Calculated properties

| Compound | Symmetry | System | Theory | E_ads(N) from BEEF-vdW [eV] |
|---|---|---|---|---|
| Fe4CoAl2 | R-3m | (10-17) surface, slab: large | BEEF-vdW, on RPBE's structures | -0.95 |